1. Ti-Ru-Pt compound TiRu2Pt (P4/mmm, #123): DFT (PBEsol) ΔH_f -0.48 eV per atom
2. zirconium zinc cadmium nitride Zr4ZnCdN (P-1, #2): DFT (PBEsol) ΔH_f -0.70 eV per atom
3. HRhS2 (Pmn21, #31): PET-MAD-S 1.6+D3(BJ) (machine-learned potential) ΔH_f -0.51 eV per atom
4. AgSbTe (Pnma, #62): LAK (remark: doubtful: it includes the strain energy of another functional's geometry) ΔH_f -0.10 eV per atom
5. ordered TiRhSb0.75As0.25 (P-43m, #215): SOGGA ΔH_f -0.84 eV per atom
6. Ba-Sr-Li-Zn compound Ba2Sr2LiZn (Amm2, #38): r2SCAN meta-GGA ΔH_f -0.05 eV per atom
7. FeRu4In5 (P4/mmm): SevenNet-l3i5 (machine-learned potential) ΔH_f 0.12 eV per atom
8. Ga7NP6 (I-4m2): PET-MAD-S 1.6+D3(BJ) (machine-learned potential) ΔH_f -0.45 eV per atom
9. silver copper iodide AgCu2I4 (P-42m, #111): optB86b-vdW (remark: doubtful: it includes the strain energy of another functional's geometry) ΔH_f -0.44 eV per atom
10. TiTaGe2Si2 (F222, #22): DFT-LDA ΔH_f -0.49 eV per atom
11. Ag2MgGeS2Se2 (Fmm2, #42): DFT-LDA (remark: doubtful: it includes the strain energy of another functional's geometry) ΔH_f -0.46 eV per atom
12. strontium tantalum oxide SrTa7O9 (P4/mmm, #123): rSCAN (remark: doubtful: it includes the strain energy of another functional's geometry) ΔH_f -2.52 eV per atom
13. Sn3Si4Ge7 (R3m, #160), R3m order with 29% unlike pairs: BLYP (remark: doubtful: it includes the strain energy of another functional's geometry) ΔH_f 0.12 eV per atom
14. rubidium lithium zirconium sulfide Rb2Li2ZrS4 (C222, #21): DFT (PBEsol) ΔH_f -1.41 eV per atom
15. Rb5CuBiP (R3m): DFT (PBEsol) ΔH_f -0.24 eV per atom
16. Sr2S3 (P-1): DFT (PBEsol) ΔH_f -1.66 eV per atom
17. Ge2Te (Cmcm, #63): HSE06 hybrid DFT (remark: doubtful: it includes the strain energy of another functional's geometry) ΔH_f 0.00 eV per atom
18. Rh-Cu-Zn-Ga compound Rh4CuZnGa2 (P4/mmm, #123): rMS-RPBEl ΔH_f -0.52 eV per atom
19. ordered Mg0.25Hg0.75Te (P-43m, #215): r2SCAN meta-GGA ΔH_f -0.40 eV per atom
20. ZrNH (P4222, #93): DFT-LDA (remark: doubtful: it includes the strain energy of another functional's geometry) ΔH_f -1.34 eV per atom
21. potassium mercury fluoride KHgF3 (Pm-3m, #221): DFT-LDA ΔH_f -2.04 eV per atom
22. tantalum arsenide TaAs (P-62m, #189): PET-MAD-S 1.6 (machine-learned potential) ΔH_f 0.05 eV per atom
23. TaWS2Se2 (P-3m1, #164): HSE06+D3(BJ) ΔH_f -0.94 eV per atom
24. La2Pd2In (P4/mbm): AM05 (remark: doubtful: it includes the strain energy of another functional's geometry) ΔH_f -0.78 eV per atom
25. In6N2P3As (P3m1): MACE-MPA-0 (machine-learned potential) ΔH_f -0.01 eV per atom
26. Ta-Mo-Co-Ni compound TaMoCo5Ni (P4/mmm, #123): RPA@PBEsol (remark: doubtful: it includes the strain energy of another functional's geometry) ΔH_f -0.06 eV per atom
27. Ta-Mo compound TaMo15 (Pm-3m, #221): HSE06 hybrid DFT ΔH_f -0.04 eV per atom
28. Ti15In6Bi2As (Fmmm): rev-vdW-DF2 (remark: doubtful: it includes the strain energy of another functional's geometry) ΔH_f -0.18 eV per atom
29. Ag-Cu compound Ag4Cu5 (I4/mmm, #139): DFT (PBEsol) ΔH_f 0.04 eV per atom
30. Mg2WMoN4 (P-6m2): AM05 ΔH_f -1.18 eV per atom
31. BiSeBr (P63mc, #186): r2SCAN+D4 ΔH_f -0.72 eV per atom
32. scandium lutetium oxide ScLuO3 (R-3c, #167): DFT-LDA (remark: doubtful: it includes the strain energy of another functional's geometry) ΔH_f -3.62 eV per atom